DFT results

CaZrO3 (I4/mcm); DFT-PBEsol; CBM effective mass 0.87 m₀
ScGeBiTe$_{4}$, sheet, both in-plane lattice constants changed by +1.5%; WC (remark: doubtful); electron affinity (EA) 5.00 eV
MgBe3Po4 (P-43m); DFT-PBEsol; formation energy per atom -0.09 eV atom⁻¹
C$_{6}$H$_{16}$CoN$_{10}$O$_{8}$ (#2), under biaxial strain of +2.4% in the (001) plane; optPBE-vdW; largest on-site spin moment 2.641 Bohr magnetons
NbIrCo$_{2}$ (#38); DFT-r2SCAN; lattice parameter a 4.227 Å; lattice parameter b 5.345 Å; c lattice constant 9.166 Å; mass density 12.93 g/cc; mean nearest-neighbor separation 2.554 Å
ZnN$_{6}$ (#5), -3% biaxial (001) strain at constant perpendicular cell length; DFT-PBEsol (remark: doubtful); CBM effective mass 0.96 m₀
hexagonal La$_{2}$O$_{2}$S, +4.5% biaxial (0001) strain at constant perpendicular cell length; DFT (LDA) (remark: without LO-TO splitting); highest optical phonon frequency at Γ 418 1/cm
GeO$_{2}$ (#12), under uniaxial strain of +1% in the [001] direction; optB88-vdW; calculated VBM–CBM gap 3.65 eV [measured: unstrained GeO2 (rutile, P42/mnm): band gap = 4.68 eV]